DFT results

Compound & Symmetry & System & Method & Remark & Vacuum work function [eV] \\
\hline
NbCu2 & P6/mmm & (11-20) surface, 6.4 Å film & DFT-PBEsol & - & 4.87 \\
Pt-Au compound PtAu$_3$ & Pmmm, No. 47 & (110)-oriented surface, 11.6 Å film & DFT-PBEsol & - & 5.47 \\
LiNi2Si & Fm-3m & (110) surface, 9.7 Å film & mBEEF & - & 4.13 \\
Nb3W2Mo2 & R-3m & (10-11) surface, 3.8 Å film & optPBE-vdW & - & 4.23 \\
NbFe$_4$B$_2$ (niobium iron boride) & - & (100) slab, about 8 Å thick (on the ordered crystal's own axes) & DFT-r2SCAN & doubtful & 4.55 \\
Pd2CuAl & I4/mmm & (100) surface, 10.0 Å film & DFT-r2SCAN & - & 4.58 \\
Zr-Ag-Al compound ZrAgAl & P$\bar{6}$m2, No. 187 & (11$\bar{2}$0)-oriented surface, 11.2 Å film & DFT-PBEsol & - & 4.30 \\
Pd$_3$Se (palladium selenide) & Cmcm, No. 63 & (110)-oriented surface, 9.1 Å film & DFT-HSE06 & - & 5.19 \\
Au2Ag8Zn & C2/m & (001) surface, 12.3 Å film & DFT-r2SCAN & - & 4.28 \\
PtZnIn & - & (110) film, about 11 Å thick, with Al for the outermost In & MS0 & doubtful: the k-mesh, or the interpolation on it, may be too coarse & 4.42 \\
Mg-Pt-In compound MgPtIn & I4mm, No. 107 & (100)-oriented surface, 15.6 Å film & DFT (LDA) & - & 4.17 \\
MgZn2Al2 & I4/mmm & (100) surface, 11.6 Å film & DFT (LDA) & - & 4.33 \\
Ta-W-Mo compound Ta$_6$W$_5$Mo & Immm, No. 71 & (010)-oriented surface, 6.8 Å film & DFT-PBEsol & - & 4.88 \\
Ca-La-Au-Zn compound CaLaAuZn & F$\bar{4}$3m, No. 216 & (110)-oriented surface, 10.3 Å film & DFT-HSE06 & - & 2.97 \\
Mg-Pd-In compound Mg$_3$PdIn & - & (001) slab, about 9 Å thick (on the ordered crystal's own axes), with Tl for the outermost In & WC & - & 3.97 \\
La-Ag-Cu compound La$_2$AgCu & Pmn2$_1$, No. 31 & (100)-oriented surface, 9.4 Å film & DFT-r2SCAN & - & 3.11 \\
ordered LaAs$_{0.5}$Sb$_{0.5}$ & - & (110) slab, about 9 Å thick ({100} on the underlying cubic axes), with Y for the outermost La & DFT-r2SCAN & - & 4.26 \\
BaAg4Sb2 & P42/mnm & (100) surface, 4.2 Å film & DFT-PBEsol & doubtful & 4.04 \\
Sr-Ca-Mg-Ga compound SrCa$_2$Mg$_2$Ga$_2$ & R$\bar{3}$m, No. 166 & (11$\bar{2}$0)-oriented surface, 9.7 Å film & BEEF-vdW & - & 3.43 \\
ZrMnGe (zirconium manganese germanide) & Pnma, No. 62 & (010)-oriented surface, 7.4 Å film & rev-vdW-DF2 & - & 4.21 \\
ordered W$_{0.5}$Mo$_{0.5}$Ge$_2$(010) surface & Cmmm, No. 65 & 16.4 Å film & vdW-DF3-opt2 & - & 4.66 \\
LaPdGeN(100) surface & P4/nmm, No. 129 & 7.9 Å film & DFT-PBEsol & - & 2.99 \\
Sr-Zn compound SrZn$_3$ & C2/m, No. 12 & (100)-oriented surface, 6.1 Å film & BEEF-vdW & - & 2.84 \\
Au-Ag-Al compound Au$_4$Ag$_3$Al & P4/mmm, No. 123 & (110)-oriented surface, 6.3 Å film & DFT-r2SCAN & - & 4.62 \\
WRh2 & Pnma & (010) surface, 6.5 Å film & DFT-r2SCAN & - & 5.01 \\
SrLaSi4 & I-4m2 & (100) surface, 8.7 Å film & DFT-PBEsol & - & 3.34 \\
Mg$_4$PtPdGe$_2$ (magnesium platinum palladium germanide) & P$\bar{6}$m2, No. 187 & (11$\bar{2}$0)-oriented surface, 8.8 Å film & MS-B86bl & doubtful & 4.00 \\
Ca-Pt-Sn compound CaPtSn & P$\bar{6}$2m, No. 189 & (10$\bar{1}$0)-oriented surface, 6.4 Å film & AM05 & - & 2.15 \\
WGeAs(110) surface & C2/m, No. 12 & 12.1 Å film & optB88-vdW & - & 4.99 \\
ZrMoN (zirconium molybdenum nitride) & P4/nmm, No. 129 & (101)-oriented surface, 11.8 Å film & MVS & - & 4.10 \\
Fe3PtPd2 & Pmmm & (110) surface, 4.3 Å film & DFT-r2SCAN & - & 4.75 \\
Mn-Al compound MnAl$_3$ & P4$_2$/mnm, No. 136 & (100)-oriented surface, 9.3 Å film & DFT-HSE06 & doubtful & 3.83 \\